First-principles data

OH/NH-covered β-Si₃N₄(0001), with 6.0 OH nm⁻² and 6.0 NH nm⁻², reaction Mo(cht)(CO)3 → Mo(cht)(CO)2* + CO (Mo(cht)(CO)3 = tricarbonyl(cycloheptatriene)molybdenum), 1.50 nm² supercell, gas pressure 10 Pa
functional: transition-state theory on r²SCAN+rVV10
remark: this method missed its lab check on sticking probabilities; a higher saddle may lie on the way; the slab has a lower form
Ea(from adsorbed state, 250 °C) in the Arrhenius rate law: 1.45 eV
log₁₀ of the Arrhenius prefactor for the surface reaction starting from the adsorbed state, in s⁻¹, at 250 °C: 12.6
log10[k(250 °C)/s⁻¹] for the adsorbed precursor state reacting: -1.4
log10 kr (reverse reaction, kr in s⁻¹) at 250 °C: 8.6
log10 of the reactive sticking coefficient at 250 °C: -12.6

GaN, diffusion of interstitial Zr, path: the lowest for long-range travel within one plane, charge +2
functional: HSE06
remark: a rival form or path lies close; not checked against measurements
lowest eigenvalue of the saddle-point elastic dipole tensor relative to the orientation-averaged ground state (positive for lattice expansion): -5.9 eV
intermediate principal value of the saddle-point elastic dipole tensor relative to the orientation-averaged ground state (positive = expansive): -0.7 eV
highest principal value of the activation elastic dipole tensor (saddle point minus orientation-averaged ground state, positive for expansion): 5.0 eV

B substituting for the C atom at a dangling-bond site (three Si back bonds) near the interface between SiO₂ and the polar faces of 4H-SiC, interface 2 (SiO₂ on the carbon face, (0001̄), of 4H-SiC), 0.9 Å into the 4H-SiC
functional: HSE06
remark: one site in one model
net spin moment, q = 0: 0.00 μB
shortest interatomic distance from the B atom to a bonded neighbour, Si, charge state 0: 1.92 Å
Q(B) from IAO analysis, charge state 0: -0.55 e

Cl diffusing through the bulk of bcc W
functional: RPBE
remark: the same calculation in r2SCAN missed its lab check
Em of the substitutional Cl–W vacancy pair: 2.60 eV
migration barrier of the Cl interstitial or interstitialcy: 0.09 eV

GaCl⁻ formation by electron attachment to gas-phase GaCl₂ with loss of a neutral chlorine atom
functional: B2GP-PLYP-D3(BJ)//ωB97X-D3(BJ)
remark: not checked against measurements
thermochemical threshold at 0 K: 1.84 eV

Si–Cs pair (neutral atoms, isolated), lowest state found, E(AB) − E(A) − E(B)
functional: scalar-relativistic ωB97M-V
remark: not checked against measurements
interatomic potential energy U(r) at r = 0.6 Å: 843.5 eV
interatomic potential energy U(r) at r = 0.7 Å: 514.7 eV
interatomic potential energy U(r) at r = 0.8 Å: 325.1 eV
interatomic potential energy U(r) at r = 0.9 Å: 216.7 eV
interatomic potential energy U(r) at r = 1 Å: 150.8 eV
interatomic potential energy U(r) at r = 1.1 Å: 106.9 eV

substitutional N at the O site in a-InGaZnO with In:Ga:Zn = 1:4:1, at the oxygen site whose three bonds to gallium measured 1.80, 1.81 and 2.03 Å before defect formation
functional: DD-PBE0
remark: a learned potential made the glass; not checked against measurements, and a related check on crystals missed; a single hole may be bound too weakly; one site in one model; includes a lasting rearrangement of the glass
charge-state transition level (0/1+) under the CBM: 1.16 eV
charge-state transition level (0/1+) referenced to the VBM: 2.80 eV

α-quartz SiO₂ in P3₂21, C(Si)–Oᵢ center, charge +1, spin 1/2, about C1 symmetry, nucleus: O with 1 O at 1.33 Å and 1 Si at 1.71 Å, 1.33 Å from the atom with the most spin
functional: HSE06
¹⁷O principal hyperfine coupling constant (smallest in magnitude): 21.2 MHz
¹⁷O HFC principal value Aii (second largest in magnitude): 25.2 MHz
largest-magnitude principal value of the ¹⁷O hyperfine tensor: -123 MHz
core-polarization contribution to the ¹⁷O isotropic hyperfine coupling constant: 37.6 MHz